Within r²SCAN, BaPt6B3 [P1] is found to have a Bader partial charge averaged over Ba sites of 1.38 e, a Bader partial charge averaged over Pt sites of -0.44 e and a Bader partial charge averaged over B sites of 0.42 e.